DFT results

## gas-phase protolysis Ni(dmap)2 + N2H4 → Ni(NH2NH)(dmap) + Hdmap, Hdmap: 1-dimethylamino-2-propanol, dmap: 1-dimethylamino-2-propoxide
PBE0-D3(BJ)//ωB97X-D3(BJ) (ωB97X-V for some structures) results
remark: the same calculation in ωB97M-V missed its lab check on transition metals' reaction enthalpies
ΔrH(298 K): 75.7 kJ mol⁻¹